[HSE] ordered Mg1.5Zn0.5GeO4 (R-3m), substitutional In impurity at the Ge site, 1 of 4 replaced: calculated widest DOS gap near the Fermi level EF = 3.148 eV, calculated E_LUMO − E_HOMO = 0.000 eV, total spin magnetic moment of the cell = 1 μ_B, largest local magnetic moment (spin contribution) = 0.230 μ_B
[r²SCAN+rVV10] CoVS3 (P21/m), (100) surface, 17.5 Å film (remark: doubtful: the average over energy may be far from the value at the Fermi level itself, and can even change the other way): electronic DOS in a window of about ±0.2 eV centered on the Fermi energy = 0.540 states/eV per atom
[GGA-PBEsol] Ba2PdPH(100) slab (P2_1/m), 13.0 Å slab: ionization potential = 1.72 eV
[PET-MAD-S 1.6 (machine-learned potential)] CaSc2Pt3 intermetallic (P4/mmm), (101) slab, 12.4 Å slab: surface energy σ = 1.61 J m-2
[HSE] zinc blende LiCl, neutral Li monovacancy, 54 atoms/cell: total spin magnetic moment of the cell = 1 μ_B
[HSE] ordered Ta0.5Nb1.5CN (P-6m2), neutral Nb monovacancy (next to 3 C and 3 N), 32-atom supercell, elemental reference states (remark: doubtful: it includes the strain energy of another functional's geometry): ΔEf = 3.92 eV
[WC] Cs2SiH2F4 (C2/m) (remark: doubtful: it includes the strain energy of another functional's geometry): ΔHf = -2.18 eV/atom
[MACE-MPA-0 (machine-learned potential)] BaPt2Al2 (Cmme), Zn substituting for Al (4-fold site), 1 in 12 (remark: doubtful): energy of substitution = 0.52 eV
[GGA-PBEsol] magnesium vanadium oxide MgV4O10 (P-1), neutral vanadium monovacancy (4-fold site), 30-atom supercell, elemental reference states: ΔEf = 8.14 eV
[r²SCAN] BaRhCu2 intermetallic (R3m), neutral Rh antisite on the Cu site (site 2 of 2), 32 atoms/cell (remark: doubtful: the average over energy may be far from the value at the Fermi level itself, and can even change the other way): electronic DOS in a window of about ±0.4 eV centered on the Fermi energy = 0.550 states/eV per atom
[HSEsol] NiAu5 (C2/m): electronic DOS in a window of about ±0.2 eV centered on the Fermi energy = 0.300 states/eV per atom
[r²SCAN] Cd4O2SeS (I-4): ΔHf = -0.94 eV/atom
[rVV10] vanadium cadmium chloride V2CdCl6 (C2/m), nanosheet, 2L (remark: not the ground state): net magnetization = 0.67 Bohr magnetons per atom
[HSE] CsAgTeS3 (P21/c), (001) surface, 4.1 Å film: conduction band minimum below the vacuum level = 3.51 eV
[HSE] TiNiSi2 (P4/nmm): calculated Eg = 0.00 eV
[HSE] beryllium zinc sulfide BeZnS2 (Pmn2_1): mean atomic volume = 16.9 Å³/atom
[r²SCAN] cadmium tantalum niobium oxide Cd2TaNbO7 (Cm): mean atomic volume = 15.5 Å³/atom
[GGA-PBEsol] akimotoite (MgSiO3), substitutional Ir impurity at the Mg site, 1 of 14 replaced: calculated E_LUMO − E_HOMO = 0.000 eV
[TASK] ZrTi2Mn intermetallic (P4/mmm): electronic DOS in a window of about ±0.2 eV centered on the Fermi energy = 0.960 states/eV per atom, average vF = 2.601 10⁵ m/s
[LDA] Ti3Cu2Al4 intermetallic (C2/m), (001) slab, 13.5 Å slab (remark: doubtful: it includes the strain energy of another functional's geometry): surface energy σ = 1.86 J m-2
[r²SCAN] barium antimonide BaSb3 (C2/m): electronic DOS in a window of about ±0.4 eV centered on the Fermi energy = 0.158 states/eV per atom
[SevenNet-l3i5 (machine-learned potential)] ordered K0.5Na0.5TlO (Cm): ΔHf = -0.96 eV/atom
[r²SCAN] Ti7Mn2 intermetallic (C2/m), (110) slab, 11.5 Å slab: average nearest-neighbor distance = 2.450 Å, distance between the top and bottom atomic planes of the slab = 10.20 Å, shortest interatomic distance = 2.286 Å
[HSE] Cd6SSe3Te2 (Pm), substitutional Bi impurity at the Te site (site 1 of 2), 1 of 8 replaced (remark: doubtful): calculated widest DOS gap near the Fermi level EF = 0.238 eV, calculated E_LUMO − E_HOMO = 0.238 eV
[HSE] ordered Mg0.25Zn0.75Se0.75Te0.25(11-20) slab (P3m1), 4.1 Å slab: calculated Eg = 3.68 eV
[HSE] magnesium cadmium zinc selenide MgCd3Zn2Se6 (P3m1), neutral Se monovacancy (site 3 of 6), 48-atom supercell, elemental reference states: ΔEf = 3.05 eV
[LDA] Zr4CrZn3 intermetallic (P4/mmm) (remark: doubtful: it includes the strain energy of another functional's geometry): ΔHf = -0.15 eV/atom
[r²SCAN] PtNi5Al6 intermetallic (Cmmm), neutral Ni monovacancy (site 3 of 3), 36 atoms/cell: mean radial displacement of the defect's first coordination shell (positive outward) = -0.047 Å, maximum host-atom displacement = 0.056 Å
[r²SCAN] Ba2CaPt7Al2 intermetallic (C2/m), substitutional Cd impurity at the Al site, 1 of 6 replaced: energy of substitution = 2.18 eV
[GGA-PBEsol] CuNi2GeO6 (R3) (remark: doubtful): electronic DOS in a window of about ±0.4 eV centered on the Fermi energy = 0.496 states/eV per atom, degree of spin polarisation around EF = 38.68 %, largest local magnetic moment (spin contribution) = 1.067 μ_B
[r²SCAN+rVV10] Fe4PdNi7 intermetallic (P-1), neutral Fe monovacancy (next to 3 Fe and 9 Ni), 24-atom supercell, elemental reference states (remark: doubtful: it includes the strain energy of another functional's geometry): ΔEf = 1.89 eV
[HSE] OsClBr3 (Cc), substitutional Fe impurity at the Os site, 1 of 6 replaced (remark: doubtful: it includes the strain energy of another functional's geometry): energy of substitution = -1.97 eV